At the HSEsol level, Cd2SeTe (space group R3m) (-3% biaxial strain in the (0001) plane) shows a calculated VBM–CBM gap of 0.8 eV.
At the GGA-PBE level, Hg2SeTe (space group R-3m) (at 0.5 GPa) shows a mean atomic volume of 26 A^3/atom.